Calculated properties

Within HSE06, N on O's site near the interface of SiO2 on the polar faces of 4H-SiC (0.9 Å into the amorphous SiO2 from interface 1, the Si face, (0001), of 4H-SiC against SiO2, at a site bonded to 2 Si) (remark: one site in one model; one charge is only metastable; its rebonding leaves an atom further out short of a bond; this method missed its lab check) is found to have a +1/0 trap level above the valence band edge of 4H-SiC of -0.04 eV, a thermodynamic charge-transition level ε(+1/0) below the conduction-band minimum of 4H-SiC of 3.17 eV, an ε(+1/0) − E_VBM, a-SiO2 of 2.18 eV and an E_CBM(a-SiO2) − ε(+1/0) of 5.29 eV.
Within transition-state theory on HSE06-D3(BJ)//r2SCAN+rVV10, the etch step (*GeH)(*Si)2Si(OH) + H2O(g) + H2O(g) → (*Si)2Si(OH)2 + *GeH2 + H2O(g) (H2O breaking the Si-Ge dimer bond, with a second H2O as the proton's relay) on Si0.5Ge0.5(100)-(2×1):H (one H per dimer atom) (initial d(Si–O) = 1.66 Å, d(Si–Si) = 2.35 and 2.36 Å, d(Si–Ge) = 2.47 Å at the reacting Si, 2.47 Å bond cleaved, 1.22 nm² supercell) (remark: r2SCAN+rVV10 missed its lab check on barriers; one random arrangement of the alloy; the saddle may be that of another motion) is found to have a log10 of the forward rate constant (s⁻¹) at 25 °C, starting from the adsorbed reactant of -4.8, a log10 of the forward rate constant (s⁻¹) at 250 °C, starting from the adsorbed reactant of 2.0 and a log10 of the forward rate constant (s⁻¹) at 600 °C, starting from the adsorbed reactant of 5.6.
Within r2SCAN on r2SCAN+rVV10 geometries, a C atom (in C6H18HfN3; bonded to 3 H and N; C-N 1.44 Å) of the adsorbed product of the step Hf(NMe2)4 → Hf(NMe2)3* + NMe2* on clean Ta(110) (adsorption density 0.81 nm⁻²) (remark: the product may have lower forms; the hole is probably overscreened in this small cell; a charge-transfer final state, so the main line may lie higher) is found to have a QTAIM charge of C in the presence of the core hole, including the hole's charge of -0.77 e and an increase in the adsorbate's Bader electron population with the core hole (an overestimate of the charge transfer) of 0.69.
one Ga atom on free-standing monolayer 1H-WS2 with two neighbouring S vacancies in the upper face (where it lands from above, in a periodic sheet of 79 atoms) was studied in r2SCAN+rVV10, where its energy of the highest occupied state referenced to the atom-side vacuum level equals -5.17 eV and its LUMO energy relative to the vacuum level on the atom's side equals -4.67 eV.
Within r2SCAN+rVV10, the band of the rock of NH2 bonded to Si (the 3rd highest in wavenumber of 3 such; one mode per cell) at the reacting site after the step N-H* + Hf(NMe2)4 → N-Hf(NMe2)3* + HNMe2 on β-Si3N4(0001) with 6.0 NH2 and 6.0 NH per nm² (1.5 nm² cell) (remark: such values missed their lab check in r2SCAN+rVV10; the product may have lower forms) is found to have a harmonic frequency with H replaced by D of 669 1/cm.
Within HSE06, a Si vacancy with added 2 H near the interface of pseudomorphic Si0.75Ge0.25 on Si(001) (3.4 Å into the Si0.75Ge0.25 from interface 1) (remark: one site in one model; not checked against measurements) is found to have a binding energy (positive if bound) relative to 2 separate atoms of interstitial H 8.3 Å into the Si0.75Ge0.25 (Fermi level at mid-gap of Si0.75Ge0.25) of 4.44 eV and a binding energy (positive if bound) relative to 2 separate atoms of interstitial H 8.3 Å into the Si0.75Ge0.25 (Fermi level at the CBM of Si0.75Ge0.25) of 2.83 eV.
Sn(Al) in α-aluminium oxide (M_tot = 0 μ_B at q = +1, M_tot = 1 μ_B at q = 0) was studied in HISS (remark: one charge is never the lowest (negative U); such values missed their lab check), where its PL band width W(0 K) for hole capture by the 0 state equals 0.77 eV.
the reaction TiF4* → TiF3* + F* on Si/Ti-terminated Ti5Si3(0001) was studied in optB88-vdW//rev-vdW-DF2 (remark: this method puts whole depositions too far uphill; the program warned about an electronic state), where its reaction energy E_rxn, non-interacting separate adsorbates equals -1.17 eV.
SiMe3(NMe2) adsorbed on bare 4H-SiC(11-20) (coverage 0.93 per nm², intact) was studied in r2SCAN+rVV10 (remark: at best metastable, as a reacted form is lower in r2SCAN+rVV10), where its length of the shortest adsorbate-to-surface N-Si bond equals 1.99 Å, its largest change in Si–N bond distance upon adsorption equals 0.151 Å, its largest change in C–N bond distance upon adsorption equals 0.054 Å and its largest change in Si–C bond distance upon adsorption equals -0.012 Å.
An In atom (bonded to 6 O at 2.10 to 2.43 Å) in amorphous phase of In-Ga-Zn-O with 3:2:1 cation stoichiometry (pristine, quenched model 7) was studied in HSE06 on r2SCAN geometries (remark: such values missed their lab check, which had only other elements; a learned potential made the glass), where its nuclear quadrupole interaction constant C_Q(¹¹⁵In) equals 308 MHz.
The etch step *Co + *F → CoF(g) (the Co is an adatom, and takes F from the terrace) on Co(0001) with its terrace covered by 1.2 F per nm² (0.84 nm² supercell) was studied in r2SCAN+rVV10 (remark: not checked against measurements), where its E_rxn to the adsorbed product state equals 0.01 eV.
Within HSE06 on r2SCAN geometries, an H atom (neighbours Ga at 1.55 Å (which has 3 O), Zn at 1.89 Å (4 O); nearest O at 2.47 and 2.64 Å) at interstitial H (charge -1; as H on metal; nearest metals Ga at 1.6 Å, Zn at 1.9 Å, Zn at 3.1 Å, In at 3.2 Å and In at 3.3 Å) in amorphous phase of In-Ga-Zn-O with 2:1:3 cation stoichiometry (remark: such values missed their lab check, which had only other elements; a learned potential made the glass; usually not the lowest form at this charge; includes a lasting rearrangement of the glass) is found to have a ²H quadrupole coupling constant C_Q of 0.095 MHz and a quadrupolar asymmetry of 0.08.
Cu on La's site in hexagonal La2O3 (space group P-3m1) (net spin 1 μB at charge -1 and 0 μB at charge -2) was studied in HSE06 (remark: it has rearranged away from the named sites; such values missed their lab check), where its lattice relaxation energy in charge state -1, starting from the relaxed structure of charge state -2 equals 1.61 eV and its lattice relaxation energy in charge state -2, starting from the relaxed structure of charge state -1 equals 2.11 eV.
Within LC-ωPBE-D3(BJ)/SMD//B3LYP-D4, the Si-C bond scission of SiF3-CH2Cl by water in aqueous solution (cluster model of an as-made or plasma-exposed low-k film) (in neat water with 3 additional explicit waters, associative route) (remark: this method missed its lab check; the change with temperature is unreliable) is found to have a log10 k (Eyring, per bond, k in s⁻¹, 80 °C, pure water) of -9.0 and a log10 k (Eyring, per bond, k in s⁻¹, 160 °C, pure water) of -6.4.
the oxidative addition Mo(C6H6)(CO)2(g) + HI(g) → MoH(C6H6)I(CO)2(g) was studied in ωB97X-D3(BJ) (remark: the path may end in a higher isomer of the product), where its r(I···H) in the product (cleaved bond) equals 4.15 Å, its Mayer bond index for the cleaved I-H bond in the product equals 0.00, its length of the new molybdenum–iodine bond in the reaction product equals 2.77 Å, its product Mayer bond order for the newly created Mo–I bond equals 0.97, its length of the new molybdenum–hydrogen bond in the reaction product equals 1.69 Å and its product Mayer bond order for the newly created Mo–H bond equals 0.79.
O on N's site in Si2N2O (space group Cmc21) (net spin 1 μB at charge -2 and 0 μB at charge -3) was studied in DD-r2SCAN + one-dimensional multiphonon theory with HSE06 coupling (remark: one charge is never the lowest (negative U); one vibration describes it poorly; the repulsion is overstated; such values missed their lab check badly, and real capture can be far faster), where its direct multiphonon electron capture cross-section at 300 K, charge state -2 equals 5.3e-23 cm².
Within HSE06 on r2SCAN geometries, a metal with a share of the trapped electrons at interstitial H (charge -1; with two electrons trapped on metals) in amorphous Ga-Zn oxide (Ga:Zn = 1:1) (remark: such values missed their lab check; a learned potential made the glass; some sites may ionize in a larger cell; most sites include a lasting rearrangement of the glass) is found to have a magnitude of the ⁶⁷Zn quadrupole coupling constant C_Q, averaged over 27 sites where the metal is Zn of 28.2 MHz, a lowest absolute value of C_Q(⁶⁷Zn) across 27 Zn-occupied sites of 13.5 MHz, a 27-site maximum of the magnitude of C_Q = eQV_zz/h for Zn-67 where the atom in question is Zn of 48.3 MHz, a standard deviation (1σ) of the magnitude of the ⁶⁷Zn quadrupolar coupling constant C_Q over 27 Zn sites of 10.5 MHz, a magnitude of the ⁶⁷Zn quadrupole coupling constant C_Q (e²qQ/h), mean of 5 sites bonded to 2 O of 44.4 MHz and a magnitude of the ⁶⁷Zn quadrupole coupling constant C_Q (e²qQ/h), mean of 22 sites bonded to 3 O of 24.5 MHz.
N_As at the B core of the 30° Shockley partial dislocation in cubic boron monoarsenide (BAs) (space group F-43m) (Burgers vector 1/6⟨112⟩, line along ⟨110⟩, glide plane (111), core structure: glide set, with its core atoms paired along the line, one defect per 13.5 Å of line) was studied in r²SCAN, where its distance between N and its closest neighboring atom at the core, charge 0 equals 1.65 Å, its Löwdin atomic charge of N at the dislocation core (defect charge state 0) equals -0.29 e, its distance of the lowest-energy site from the dislocation core centre, charge state 0 equals 5.2 Å and its excess Voronoi volume of its most stable site in the clean dislocation core, for charge state 0 equals -3.6 %.
Within r2SCAN molecular dynamics, the recoil ejection of HfS from the surface of reconstructed, initially unterminated m-HfO2(001) with S substituting for O (8.5 per nm²) (15.58 eV recoil along the outward surface normal applied to HfS as a unit, bridging ligands included, 2 Hf-O, 3 Hf-S and 1 S-Hf surface bonds, Hf 1.38 Å beneath the topmost atom, 1.06 nm² supercell, T = 0 K, single MD trajectory, fragment taken as the kicked atoms with any ligands carried along, less any that detached) is found to have a retarding force on the leaving fragment at 127.84 fs of 2.18 eV/Å, a retarding force on the leaving fragment at 154.84 fs of 3.87 eV/Å, a retarding force on the leaving fragment at 196.84 fs of -2.00 eV/Å, a retarding force on the leaving fragment at 238.84 fs of 2.75 eV/Å and a retarding force on the leaving fragment at 289.84 fs of 0.56 eV/Å.
An In atom (bonded to 4 O and 1 H; to 4 O without the defect; 1.94 Å from the defect) at interstitial H (charge -1; as H on metal; nearest metals In at 1.8 Å, In at 1.9 Å, In at 2.1 Å, Zn at 3.1 Å and In at 3.4 Å) in amorphous In-Zn mixed oxide with a molar In-to-Zn ratio of 5:1 was studied in r²SCAN (remark: not checked against measurements; a learned potential made the glass; the structure isn't a minimum in HSE06; usually not the lowest form at this charge; without the cell's charged background, about 0.2 eV higher per unit of positive charge; with the core hole its sign may differ), where its In 1s XPS binding energy shift (initial-state approximation) referenced to the mean of all In sites in the defect-free film equals 0.02 eV and its defect-induced initial-state shift in the In 1s binding energy of the same atom equals -0.33 eV.
the reaction of Co(tmeda)Cl2 with OH in the gas phase to form Co(CH3N(CH3)CH2CHN(CH3)CH3)Cl2 + H2O (tmeda: tetramethylethylenediamine) was studied in r2SCAN-D4//ωB97X-D3(BJ) (remark: the same calculation in ωB97M-V missed its lab check on transition metals' reaction enthalpies; spin-contaminated), where its ΔH_rxn at 298 K equals -126.7 kJ mol⁻¹.
The etch step *TiF2 + *F → TiF3(g) (the Ti is an adatom, and takes F from the terrace) on Ti(0001) with its terrace covered by 7.6 F per nm² (1.19 nm² supercell) was studied in rev-vdW-DF2//r2SCAN+rVV10 (remark: not checked against measurements; a higher saddle may lie on the way; its electronic state is in doubt; r2SCAN+rVV10's magnetism here may be an artefact), where its Ea equals 0.84 eV and its reverse barrier height referenced to the adsorbed products equals 0.22 eV.
Within r2SCAN+rVV10 with HSE06 band edges, Au on Al's site in AlSb (space group F-43m) (in the growth that favours it most, with chemical potentials relative to the elements of -0.42 eV for Au and -0.48 eV for Al) (remark: not checked against measurements) is found to have a defect formation energy of the 0 charge state for EF at the valence band edge of 1.81 eV, a defect formation energy of the -1 charge state for EF at the valence band edge of 2.41 eV, a defect formation energy of the -2 charge state for EF at the valence band edge of 3.41 eV and an energy of defect formation with the Fermi level at the gap centre of 1.53 eV.
Within optB88-vdW//rev-vdW-DF2, the splitting of adsorbed H2 into 2 hydrogen adatoms on the (110) surface of molybdenum precovered with 2.3 ethylcyclopentadienyl ligands per square nanometer (supercell area of 1.75 nm²) (remark: the same calculation in rev-vdW-DF2 missed its lab check on clean surfaces' barriers; the saddle has no imaginary mode on a rigid slab; the saddle is mainly another motion than the bond's breaking) is found to have an activation barrier for the back reaction starting from separately adsorbed products of 1.24 eV and a transition-state energy referenced to the vapor-phase reactant of -0.10 eV.